Relaxed structures from a DFT study of an O vacancy near the interface of Al2SiO5 on GaN(0001)

They can include metastable forms and reference structures, such as a clean host or a free molecule. Learned potentials proposed many of the starting structures, and made any amorphous part.

A reaction's end (Al30Ga75H6N75O75Si15), relaxed in r2SCAN:
276
Lattice="11.4785 0 0 -0.4415 11.47 0 0.5053 -0.5656 23.5528" pbc="T T T"
N 3.595 0.928 0.031
N 10.304 7.827 0.011
N 7.223 8.61 0.045
N 0.995 10.117 0.027
N 0.478 1.66 0.055
N 2.707 3.947 0.113
N 8.083 5.556 0.07
N 9.382 10.864 0.059
Ga 8.471 0.725 0.505
Ga 5.39 1.517 0.501
Ga 10.709 3.016 0.642
Ga 7.59 3.739 0.56
Ga 4.51 4.518 0.595
Ga 1.447 5.304 0.623
Ga 9.889 6.007 0.59
Ga 6.699 6.822 0.618
Ga 3.663 7.563 0.615
Ga 0.607 8.302 0.613
Ga 5.858 9.856 0.579
Ga 2.808 10.565 0.599
Ga 2.246 2.186 0.701
Ga 8.954 9.061 0.686
Ga -0.329 11.371 0.703
N 8.481 0.688 2.483
N 5.403 1.453 2.482
N 7.61 3.743 2.523
N 5.855 9.889 2.537
N 2.299 2.19 2.624
N 10.704 2.983 2.59
N 4.52 4.504 2.563
N 1.441 5.299 2.582
N 9.836 6.039 2.557
N 6.73 6.81 2.577
N 3.635 7.573 2.575
N 0.573 8.326 2.564
N 8.958 9.094 2.612
N 2.763 10.621 2.557
N -0.339 11.375 2.623
Ga 6.725 0.197 3.174
Ga 3.651 0.928 3.203
Ga 8.925 2.47 3.173
Ga 5.843 3.234 3.169
Ga 2.757 3.999 3.199
Ga 11.154 4.772 3.21
Ga 8.06 5.53 3.18
Ga 4.962 6.289 3.19
Ga 1.888 7.064 3.238
Ga 10.286 7.815 3.217
Ga 7.17 8.594 3.197
Ga 4.09 9.356 3.198
Ga 1.006 10.108 3.227
Ga 9.359 10.89 3.215
Ga 0.534 1.697 3.25
N 6.728 0.187 5.135
N 8.933 2.465 5.131
N 5.841 3.233 5.128
N 8.057 5.528 5.14
N 4.956 6.292 5.144
N 3.639 0.932 5.161
N 0.544 1.694 5.197
N 2.75 3.991 5.159
N 11.152 4.762 5.159
N 1.876 7.065 5.183
N 10.277 7.831 5.169
N 7.166 8.596 5.152
N 4.08 9.357 5.155
N 0.995 10.12 5.179
N 9.372 10.889 5.164
Ga 11.579 -0.092 5.829
Ga 8.493 0.691 5.792
Ga 5.399 1.458 5.783
Ga 2.317 2.211 5.814
Ga 10.695 2.98 5.788
Ga 7.607 3.74 5.767
Ga 4.517 4.511 5.777
Ga 1.439 5.274 5.798
Ga 9.827 6.04 5.776
Ga 6.719 6.803 5.771
Ga 3.65 7.57 5.801
Ga 0.561 8.343 5.829
Ga 8.934 9.099 5.793
Ga 5.841 9.87 5.791
Ga 2.758 10.622 5.825
N 8.503 0.689 7.743
N 5.385 1.464 7.731
N 10.701 2.98 7.74
N 7.606 3.735 7.722
N 4.506 4.513 7.73
N 1.44 5.277 7.747
N 9.837 6.041 7.721
N 6.71 6.8 7.722
N 3.648 7.565 7.746
N 8.936 9.095 7.748
N 5.832 9.871 7.745
N 11.57 -0.096 7.796
N 2.308 2.205 7.785
N 0.572 8.359 7.783
N 2.749 10.616 7.79
Ga 6.722 0.199 8.346
Ga 8.057 5.537 8.31
Ga 3.643 0.924 8.414
Ga 0.525 1.697 8.397
Ga 8.94 2.476 8.376
Ga 5.826 3.251 8.365
Ga 2.756 4.007 8.397
Ga 11.156 4.762 8.362
Ga 4.948 6.283 8.404
Ga 1.893 7.06 8.398
Ga 10.279 7.826 8.369
Ga 7.16 8.583 8.364
Ga 4.075 9.329 8.427
Ga 9.352 10.868 8.428
Ga 0.992 10.137 8.479
N 8.076 5.551 10.238
N 6.713 0.23 10.269
N 8.949 2.492 10.338
N 5.814 3.268 10.311
N 11.169 4.757 10.315
N 1.898 7.056 10.333
N 10.31 7.815 10.308
N 7.146 8.572 10.305
N 3.638 0.915 10.386
N 0.502 1.693 10.363
N 2.742 4.007 10.367
N 4.939 6.261 10.364
N 4.073 9.299 10.379
N 9.308 10.859 10.409
N 0.977 10.168 10.497
Ga 5.404 1.468 10.938
Ga 2.286 2.206 10.89
Ga 7.598 3.797 10.854
Ga 9.832 6.042 10.86
Ga 6.718 6.781 10.891
Ga 5.845 9.886 10.898
Ga 8.438 0.717 10.97
Ga 10.698 3.008 10.983
Ga 1.434 5.301 10.97
Ga 0.583 8.321 10.961
Ga 8.911 9.019 11.013
Ga 11.484 -0.063 11.056
Ga 4.501 4.51 11.052
Ga 3.642 7.526 11.122
Ga 2.817 10.589 11.115
H 9.02 8.656 12.492
O 5.999 10.356 12.608
O 7.568 3.84 12.702
O 9.791 5.686 12.709
O 6.834 6.414 12.679
O 8.338 1.094 12.84
O 5.448 1.825 12.795
O 2.225 2.1 12.752
O 0.955 8.169 12.779
O 11.075 0.378 12.908
O 11.094 3.163 12.892
O 4.154 4.168 12.922
O 1.183 5.456 12.873
O 3.566 7.079 12.901
O 3.293 10.398 12.88
Al 7.101 2.273 13.413
Al 0.608 1.781 13.516
Al 11.135 4.838 13.499
Al 8.186 5.439 13.508
Al 3.861 2.247 13.606
Al 2.141 6.674 13.798
Al 9.493 0.19 13.895
O 8.127 10.098 14.013
Si 6.441 10.087 14.097
Si 0.539 8.825 14.202
Al 6.338 7.049 14.281
O 1.309 10.223 14.434
Si 2.86 10.787 14.367
Si 4.264 4.771 14.455
O 10.48 8.891 14.485
O 3.464 0.883 14.621
O 8.114 7.04 14.625
O 5.932 8.658 14.628
O 8.757 4.481 14.873
O 5.55 5.605 14.851
Al 8.82 8.639 14.858
O 7.067 2.43 15.082
O 4.066 3.258 15.143
O 2.941 5.529 15.111
O 1.147 7.551 15.111
O 6.462 -0.268 15.156
O 0.773 1.714 15.191
O 11.199 5.247 15.281
O 9.708 0.755 15.479
O 3.532 10.261 15.828
Si 9.76 4.751 16.033
O 8.619 9.251 16.425
Al 0.098 6.748 16.468
Al 5.588 -0.359 16.638
Al 1.033 0.771 16.552
Si 6.63 2.456 16.579
O 5.265 1.534 16.845
Al 3.571 2.421 16.762
O 10.105 3.347 16.828
O 1.791 3.509 16.939
O 0.752 10.528 16.877
Al 9.466 1.395 17.018
Al 2.78 5.065 16.974
O 9.688 6.099 16.969
O 6.573 3.909 17.229
O 2.66 0.956 17.271
O 11.135 8.127 17.448
Al 2.636 10.613 17.379
O 7.736 1.615 17.513
O 1.464 6.185 17.474
Al 0.247 3.212 17.662
O 3.9 6.647 17.678
O 3.988 3.904 17.774
O 6.709 6.749 17.792
Si 8.136 9.71 17.84
O 6.524 10.141 17.767
O 11.31 1.371 17.864
Si 0.371 9.405 18.005
O 9.342 -0.268 18.244
O 4.196 10.784 18.186
Al 8.443 6.721 18.262
O 2.004 9.038 18.251
Si 5.306 6.921 18.542
Al 2.432 7.314 18.507
Al 5.542 4.118 18.613
O 8.427 8.445 18.823
O 11.333 4.069 19.114
Al 10.731 0.167 19.25
Al 5.43 10.089 19.213
O 11.218 10.206 19.217
O 8.847 5.29 19.291
O 4.966 8.326 19.302
Al 7.543 1.764 19.375
O 9.183 2.523 19.374
O 5.299 5.619 19.596
O 6.214 2.867 19.653
Si 9.793 4.062 19.653
H 3.83 1.125 19.941
O 7.071 0.129 19.969
H 3.305 0.62 20.085
O 2.338 6.884 20.14
O 10.685 0.892 20.912
O 5.319 10.089 21.087
O 1.708 -0.412 21.311
O 7.69 2.027 21.338
O 1.437 2.574 21.305
O 10.144 3.742 21.27
O 11.521 5.941 21.277
O 9.327 7.386 21.297
O 7.982 9.861 21.325
O 4.643 2.7 21.442
O 2.363 4.751 21.383
O 6.231 7.517 21.399
O 0.268 8.579 21.397
O 2.95 9.041 21.366
Si 6.271 2.994 21.523
O 6.693 4.548 21.518
Al 5.558 5.877 21.546
Si 2.912 6.318 21.538
Si 6.735 10.849 21.477
Al 9.455 2.119 21.567
Al 0.48 4.274 21.556
Al 4.625 8.514 21.571
Al 0.844 0.993 21.75
Al 7.858 8.154 21.703
Al 3.057 3.206 21.817
Si 10.84 7.273 21.783
Si 1.51 9.548 21.807
H 4.048 0.36 22.563
H 8.539 4.999 22.601
H 9.893 10.232 22.592
N 7.182 -0.317 23.256
N 6.335 2.714 23.427
N 2.415 6.522 23.372
N 9.482 1.931 23.452
N 11.718 4.185 23.505
N 5.452 5.734 23.545
N 4.635 8.754 23.513

A reaction's end (Al30Ga75H6N75O75Si15), relaxed in r2SCAN:
276
Lattice="11.4785 0 0 -0.4415 11.47 0 0.5053 -0.5656 23.5528" pbc="T T T"
N 3.587 0.911 0.048
N 0.474 1.668 0.042
N 7.209 8.594 0.038
N 0.98 10.136 0.038
N 2.724 3.97 0.062
N 8.07 5.558 0.092
N 10.27 7.854 0.064
N 9.366 10.873 0.068
Ga 8.448 0.732 0.494
Ga 5.375 1.493 0.516
Ga 10.69 3.001 0.636
Ga 7.581 3.736 0.566
Ga 4.51 4.516 0.592
Ga 1.435 5.277 0.611
Ga 9.871 6.003 0.613
Ga 6.677 6.822 0.629
Ga 3.631 7.531 0.563
Ga 5.832 9.833 0.563
Ga 2.804 10.557 0.593
Ga 2.254 2.209 0.656
Ga 0.576 8.336 0.664
Ga 8.909 9.086 0.713
Ga -0.343 11.392 0.705
N 8.467 0.688 2.478
N 5.395 1.442 2.496
N 7.603 3.74 2.531
N 3.611 7.559 2.542
N 5.838 9.878 2.528
N 2.291 2.195 2.599
N 10.69 2.979 2.585
N 4.513 4.499 2.564
N 1.429 5.293 2.57
N 9.825 6.039 2.569
N 6.716 6.807 2.586
N 0.556 8.331 2.591
N 8.936 9.1 2.631
N 2.751 10.614 2.555
N -0.351 11.379 2.626
Ga 6.713 0.184 3.173
Ga 3.637 0.927 3.191
Ga 0.532 1.702 3.24
Ga 8.914 2.466 3.176
Ga 5.835 3.226 3.168
Ga 2.75 3.994 3.192
Ga 11.145 4.765 3.208
Ga 8.045 5.526 3.186
Ga 4.944 6.285 3.183
Ga 1.877 7.056 3.234
Ga 10.265 7.817 3.229
Ga 7.148 8.591 3.206
Ga 4.073 9.341 3.183
Ga 0.997 10.117 3.234
Ga 9.346 10.898 3.219
N 6.72 0.179 5.135
N 8.925 2.461 5.133
N 5.834 3.229 5.129
N 8.047 5.525 5.144
N 4.945 6.29 5.139
N 4.069 9.35 5.145
N 3.628 0.929 5.154
N 0.538 1.694 5.19
N 2.742 3.987 5.154
N 11.143 4.758 5.156
N 1.866 7.061 5.179
N 10.265 7.829 5.176
N 7.154 8.593 5.159
N 0.985 10.12 5.183
N 9.363 10.889 5.167
Ga 11.571 -0.09 5.827
Ga 8.482 0.688 5.794
Ga 5.39 1.453 5.777
Ga 2.31 2.208 5.81
Ga 10.688 2.976 5.785
Ga 7.598 3.735 5.767
Ga 4.509 4.507 5.773
Ga 1.431 5.269 5.795
Ga 9.818 6.035 5.776
Ga 6.708 6.799 5.771
Ga 3.64 7.566 5.799
Ga 0.553 8.341 5.826
Ga 8.923 9.099 5.795
Ga 5.827 9.865 5.791
Ga 2.753 10.619 5.819
N 8.496 0.685 7.745
N 5.38 1.46 7.727
N 10.696 2.976 7.738
N 7.6 3.731 7.723
N 4.501 4.51 7.727
N 1.434 5.273 7.744
N 9.83 6.037 7.721
N 6.703 6.796 7.722
N 3.643 7.562 7.744
N 8.929 9.093 7.749
N 5.824 9.867 7.745
N 11.565 -0.097 7.795
N 2.304 2.202 7.782
N 0.566 8.356 7.781
N 2.746 10.613 7.785
Ga 6.714 0.195 8.345
Ga 8.051 5.532 8.31
Ga 3.639 0.92 8.411
Ga 0.521 1.695 8.394
Ga 8.935 2.472 8.375
Ga 5.82 3.246 8.363
Ga 2.751 4.003 8.393
Ga 11.151 4.758 8.359
Ga 4.943 6.279 8.402
Ga 1.888 7.056 8.391
Ga 10.272 7.822 8.364
Ga 7.153 8.579 8.363
Ga 4.068 9.326 8.427
Ga 9.347 10.866 8.427
Ga 0.988 10.136 8.472
N 8.072 5.546 10.239
N 6.709 0.225 10.27
N 8.946 2.488 10.338
N 5.813 3.263 10.312
N 11.166 4.753 10.311
N 1.896 7.052 10.325
N 10.305 7.811 10.303
N 7.143 8.567 10.303
N 3.638 0.913 10.383
N 0.501 1.69 10.361
N 2.74 4.003 10.364
N 4.937 6.257 10.362
N 4.069 9.296 10.38
N 9.307 10.855 10.409
N 0.978 10.168 10.49
Ga 5.403 1.464 10.941
Ga 2.286 2.203 10.886
Ga 7.596 3.792 10.856
Ga 9.83 6.038 10.856
Ga 6.716 6.777 10.893
Ga 0.58 8.319 10.946
Ga 5.843 9.881 10.897
Ga 8.437 0.712 10.966
Ga 10.697 3.004 10.978
Ga 4.499 4.505 11.047
Ga 1.432 5.298 10.961
Ga 8.908 9.015 11.01
Ga 11.485 -0.067 11.051
Ga 3.639 7.522 11.115
Ga 2.815 10.589 11.116
H 9.019 8.654 12.49
O 6.016 10.342 12.607
O 2.233 2.091 12.75
O 7.569 3.832 12.706
O 9.793 5.677 12.705
O 6.84 6.412 12.682
O 8.346 1.085 12.838
O 5.455 1.815 12.803
O 0.96 8.178 12.757
O 11.086 0.371 12.907
O 11.098 3.157 12.886
O 4.161 4.16 12.919
O 1.187 5.452 12.864
O 3.571 7.077 12.895
O 3.31 10.434 12.882
Al 7.111 2.263 13.418
Al 0.614 1.778 13.514
Al 11.14 4.832 13.49
Al 8.19 5.432 13.508
Al 3.865 2.24 13.606
Al 2.155 6.656 13.792
Al 9.505 0.182 13.888
O 8.14 10.092 14.02
Si 6.452 10.08 14.097
Si 0.553 8.822 14.184
Al 6.352 7.048 14.288
O 1.333 10.209 14.437
Si 2.874 10.795 14.376
Si 4.282 4.764 14.451
O 10.495 8.884 14.48
O 3.46 0.894 14.646
O 8.127 7.039 14.624
O 5.939 8.655 14.634
O 5.564 5.599 14.85
O 8.756 4.482 14.881
Al 8.837 8.636 14.859
O 7.115 2.411 15.091
O 4.092 3.251 15.143
O 2.951 5.511 15.1
O 1.161 7.543 15.084
O 6.476 -0.271 15.154
O 0.783 1.734 15.188
O 11.2 5.243 15.269
O 9.725 0.751 15.47
O 3.554 10.277 15.838
Si 9.766 4.756 16.033
Al 0.104 6.757 16.434
O 8.642 9.238 16.433
Al 5.618 -0.376 16.646
Al 1.065 0.837 16.573
Si 6.677 2.449 16.586
O 5.313 1.524 16.844
Al 3.642 2.403 16.758
O 10.1 3.369 16.863
O 0.761 10.588 16.871
Al 9.49 1.366 17.014
O 1.764 3.522 16.973
Al 2.78 5.043 16.962
O 9.706 6.117 16.957
O 6.605 3.902 17.234
O 2.691 0.988 17.301
O 1.48 6.196 17.416
O 11.164 8.152 17.404
Al 2.658 10.649 17.385
O 7.778 1.615 17.538
Al 11.71 3.25 17.712
O 3.925 6.636 17.657
O 6.727 6.811 17.718
O 4.005 3.894 17.759
Si 8.147 9.707 17.842
O 6.53 10.121 17.75
O 11.307 1.398 17.885
Si 0.393 9.432 17.966
O 9.366 -0.272 18.248
Al 8.444 6.747 18.22
O 2.03 9.068 18.188
O 4.211 10.807 18.206
Al 2.451 7.345 18.41
Si 5.339 6.918 18.511
Al 5.56 4.088 18.613
O 8.448 8.45 18.836
O 11.304 4.115 19.164
Al 5.44 10.08 19.223
O 11.248 10.2 19.207
Al 10.762 0.16 19.258
O 8.827 5.329 19.276
O 4.966 8.307 19.3
Al 7.513 1.712 19.397
O 9.136 2.557 19.487
O 5.393 5.616 19.543
O 6.174 2.808 19.648
Si 9.749 4.101 19.675
O 7.064 0.042 19.939
O 2.195 6.942 20.019
O 10.722 0.922 20.9
O 5.306 10.029 21.097
O 1.779 -0.383 21.286
O 1.526 2.569 21.286
O 10.139 3.826 21.299
O 2.227 4.74 21.322
O 9.35 7.28 21.317
O 7.957 9.788 21.334
O 7.661 1.868 21.356
O 6.22 7.389 21.393
O 0.201 8.671 21.442
O 2.898 8.961 21.379
Al 9.438 2.138 21.53
O 4.679 2.255 21.503
O 6.807 4.377 21.519
H 4.392 4.576 21.458
Al 5.617 5.669 21.517
O 0.342 6.1 21.474
Si 2.223 6.36 21.506
H 3.892 6.713 21.546
Al 4.6 8.438 21.541
Si 6.722 10.802 21.483
Si 6.243 2.844 21.56
Al 0.49 4.183 21.57
Al 0.906 1.016 21.731
Al 3.261 3.312 21.724
Al 7.839 8.07 21.692
Si 1.511 9.588 21.82
Si 10.837 7.35 21.87
H 4.081 0.405 22.58
H 8.514 4.981 22.625
H 9.88 10.233 22.602
N 7.166 -0.352 23.262
N 9.467 1.937 23.429
N 2.318 6.535 23.363
N 6.334 2.685 23.464
N 11.694 4.176 23.507
N 5.456 5.722 23.528
N 4.61 8.722 23.491

A reaction's end (Al30Ga75H6N75O75Si15), relaxed in r2SCAN:
276
Lattice="11.4785 0 0 -0.4415 11.47 0 0.5053 -0.5656 23.5528" pbc="T T T"
N 3.596 0.931 0.031
N 10.305 7.83 0.012
N 7.225 8.614 0.046
N 0.997 10.12 0.027
N 0.479 1.663 0.055
N 2.709 3.95 0.113
N 8.084 5.559 0.07
N 9.383 10.867 0.059
Ga 8.472 0.728 0.505
Ga 5.391 1.52 0.501
Ga 10.711 3.019 0.642
Ga 7.592 3.742 0.56
Ga 4.511 4.521 0.595
Ga 1.448 5.307 0.623
Ga 9.891 6.01 0.59
Ga 6.7 6.825 0.618
Ga 3.664 7.566 0.615
Ga 0.608 8.305 0.613
Ga 5.859 9.859 0.579
Ga 2.809 10.568 0.599
Ga 2.247 2.189 0.701
Ga 8.955 9.064 0.686
Ga -0.328 11.374 0.703
N 8.482 0.691 2.483
N 5.404 1.456 2.482
N 7.611 3.746 2.524
N 5.856 9.892 2.538
N 2.3 2.193 2.624
N 10.705 2.986 2.59
N 4.521 4.508 2.563
N 1.442 5.302 2.582
N 9.837 6.042 2.557
N 6.731 6.813 2.577
N 3.636 7.577 2.575
N 0.574 8.329 2.564
N 8.959 9.098 2.612
N 2.764 10.624 2.557
N -0.337 11.379 2.624
Ga 6.726 0.2 3.175
Ga 3.653 0.931 3.203
Ga 8.926 2.473 3.173
Ga 5.845 3.237 3.17
Ga 2.759 4.002 3.199
Ga 11.156 4.775 3.21
Ga 8.061 5.533 3.18
Ga 4.963 6.292 3.191
Ga 1.889 7.067 3.238
Ga 10.287 7.818 3.217
Ga 7.171 8.597 3.197
Ga 4.091 9.359 3.198
Ga 1.008 10.111 3.227
Ga 9.36 10.893 3.215
Ga 0.535 1.7 3.25
N 6.729 0.19 5.135
N 8.934 2.469 5.131
N 5.843 3.236 5.128
N 8.058 5.532 5.14
N 4.958 6.296 5.144
N 3.64 0.936 5.161
N 0.545 1.697 5.197
N 2.751 3.994 5.159
N 11.153 4.765 5.159
N 1.877 7.068 5.183
N 10.278 7.834 5.169
N 7.167 8.599 5.153
N 4.081 9.361 5.155
N 0.996 10.123 5.179
N 9.373 10.892 5.164
Ga 11.581 -0.088 5.829
Ga 8.494 0.695 5.793
Ga 5.4 1.461 5.783
Ga 2.318 2.214 5.814
Ga 10.697 2.983 5.788
Ga 7.608 3.743 5.767
Ga 4.518 4.514 5.778
Ga 1.44 5.277 5.799
Ga 9.828 6.043 5.776
Ga 6.72 6.806 5.772
Ga 3.651 7.574 5.801
Ga 0.563 8.346 5.829
Ga 8.935 9.102 5.793
Ga 5.842 9.873 5.792
Ga 2.76 10.625 5.825
N 8.504 0.692 7.743
N 5.386 1.467 7.731
N 10.702 2.983 7.74
N 7.607 3.739 7.722
N 4.508 4.516 7.73
N 1.441 5.281 7.747
N 9.838 6.044 7.721
N 6.711 6.803 7.723
N 3.649 7.568 7.747
N 8.937 9.098 7.749
N 5.834 9.874 7.745
N 11.572 -0.093 7.797
N 2.309 2.208 7.785
N 0.573 8.362 7.784
N 2.75 10.619 7.79
Ga 6.723 0.202 8.347
Ga 8.058 5.54 8.311
Ga 3.644 0.927 8.415
Ga 0.527 1.7 8.397
Ga 8.941 2.479 8.376
Ga 5.827 3.254 8.365
Ga 2.757 4.01 8.397
Ga 11.158 4.765 8.363
Ga 4.949 6.286 8.404
Ga 1.894 7.063 8.398
Ga 10.28 7.829 8.369
Ga 7.161 8.586 8.365
Ga 4.076 9.332 8.428
Ga 9.353 10.872 8.428
Ga 0.993 10.14 8.479
N 8.077 5.554 10.238
N 6.714 0.233 10.27
N 8.95 2.495 10.339
N 5.816 3.271 10.312
N 11.17 4.76 10.315
N 1.899 7.059 10.334
N 10.311 7.818 10.308
N 7.147 8.575 10.305
N 3.639 0.918 10.386
N 0.503 1.696 10.363
N 2.743 4.01 10.367
N 4.94 6.265 10.364
N 4.074 9.302 10.379
N 9.309 10.862 10.409
N 0.978 10.172 10.498
Ga 5.405 1.471 10.939
Ga 2.288 2.209 10.89
Ga 7.599 3.8 10.854
Ga 9.834 6.045 10.861
Ga 6.719 6.784 10.891
Ga 5.847 9.889 10.898
Ga 8.44 0.72 10.97
Ga 10.7 3.011 10.983
Ga 1.436 5.304 10.971
Ga 0.585 8.324 10.961
Ga 8.912 9.023 11.013
Ga 11.485 -0.06 11.056
Ga 4.502 4.513 11.052
Ga 3.644 7.529 11.122
Ga 2.818 10.592 11.116
H 9.022 8.66 12.493
O 6 10.359 12.608
O 7.569 3.843 12.702
O 9.792 5.689 12.709
O 6.835 6.417 12.679
O 8.34 1.097 12.841
O 5.449 1.828 12.796
O 2.226 2.104 12.752
O 0.956 8.172 12.779
O 11.077 0.381 12.908
O 11.095 3.166 12.892
O 4.155 4.171 12.922
O 1.185 5.459 12.874
O 3.567 7.082 12.901
O 3.294 10.401 12.88
Al 7.102 2.276 13.413
Al 0.609 1.785 13.517
Al 11.136 4.841 13.499
Al 8.187 5.442 13.508
Al 3.862 2.25 13.607
Al 2.143 6.677 13.798
Al 9.495 0.193 13.895
O 8.129 10.101 14.014
Si 6.442 10.09 14.097
Si 0.54 8.828 14.203
Al 6.339 7.053 14.282
O 1.31 10.226 14.434
Si 2.862 10.791 14.367
Si 4.266 4.774 14.456
O 10.481 8.894 14.485
O 3.465 0.886 14.622
O 8.115 7.043 14.626
O 5.933 8.661 14.628
O 8.758 4.484 14.873
O 5.552 5.608 14.851
Al 8.821 8.642 14.858
O 7.069 2.433 15.082
O 4.068 3.261 15.143
O 2.942 5.532 15.112
O 1.148 7.555 15.111
O 6.463 -0.265 15.157
O 0.774 1.717 15.191
O 11.2 5.25 15.282
O 9.71 0.758 15.479
O 3.533 10.265 15.829
Si 9.761 4.754 16.033
O 8.62 9.254 16.426
Al 0.099 6.751 16.468
Al 5.589 -0.355 16.638
Al 1.034 0.775 16.552
Si 6.632 2.459 16.579
O 5.267 1.537 16.846
Al 3.572 2.424 16.762
O 10.107 3.35 16.828
O 1.792 3.512 16.939
O 0.754 10.531 16.877
Al 9.467 1.398 17.018
Al 2.781 5.068 16.974
O 9.689 6.103 16.969
O 6.575 3.912 17.229
O 2.661 0.959 17.271
O 11.136 8.13 17.448
Al 2.637 10.616 17.38
O 7.737 1.618 17.514
O 1.465 6.189 17.474
Al 0.248 3.215 17.662
O 3.901 6.65 17.679
O 3.99 3.908 17.774
O 6.71 6.752 17.792
Si 8.137 9.713 17.84
O 6.525 10.144 17.768
O 11.311 1.374 17.864
Si 0.373 9.408 18.005
O 9.343 -0.265 18.245
O 4.197 10.788 18.186
Al 8.444 6.724 18.262
O 2.005 9.042 18.251
Si 5.307 6.924 18.543
Al 2.433 7.317 18.508
Al 5.543 4.121 18.613
O 8.428 8.448 18.823
O 11.335 4.072 19.114
Al 10.732 0.17 19.25
Al 5.431 10.092 19.214
O 11.219 10.21 19.217
O 8.848 5.293 19.291
O 4.968 8.33 19.303
Al 7.544 1.767 19.375
O 9.184 2.527 19.375
O 5.3 5.622 19.597
O 6.215 2.871 19.653
Si 9.794 4.065 19.653
H 3.828 1.126 19.938
O 7.072 0.132 19.969
H 3.305 0.622 20.088
O 2.339 6.888 20.14
O 10.686 0.895 20.912
O 5.32 10.092 21.087
O 1.709 -0.409 21.311
O 7.691 2.03 21.339
O 1.439 2.578 21.305
O 10.146 3.745 21.271
O 11.522 5.945 21.278
O 9.329 7.389 21.297
O 7.983 9.864 21.325
O 4.644 2.702 21.442
O 2.365 4.754 21.383
O 6.232 7.52 21.399
O 0.269 8.582 21.397
O 2.951 9.045 21.366
Si 6.273 2.997 21.523
O 6.694 4.551 21.518
Al 5.56 5.88 21.546
Si 2.913 6.321 21.538
Si 6.736 10.852 21.478
Al 9.457 2.123 21.567
Al 0.482 4.277 21.556
Al 4.626 8.517 21.572
Al 0.845 0.996 21.75
Al 7.859 8.157 21.703
Al 3.059 3.209 21.817
Si 10.841 7.276 21.784
Si 1.511 9.551 21.807
H 4.049 0.364 22.563
H 8.54 5.002 22.602
H 9.894 10.235 22.592
N 7.183 -0.314 23.257
N 6.337 2.718 23.428
N 2.416 6.525 23.372
N 9.483 1.934 23.452
N 11.719 4.189 23.505
N 5.453 5.737 23.545
N 4.636 8.757 23.513
